First-principles data

Y3Ag4InSe8 (space group C2/m); DFT-PBEsol; hole mass (harmonic mean over directions): 0.406 m_e
magnesium aluminum bismuth oxide (Mg2AlBiO6) (space group R3); PBEsol+D3; hole mass (harmonic mean over directions): 1.943 m_e